crystal; system; functional; remark; classical electron-capture energy barrier from the crossing of the configuration-coordinate curves, initial charge -1 [eV]
baddeleyite-type HfO2; Sc-H pair (Sc_Hf–H_i), spin magnetic moments of 1 and 0 μB in charge states -1 and -2, respectively; HISS; "one charge is never the lowest (negative U); the pair isn't bound at some charges; one vibration describes it poorly; the carrier changes its orbital on the way; from an extrapolated curve; such barriers missed their lab check, and real ones can be far lower"; 0.24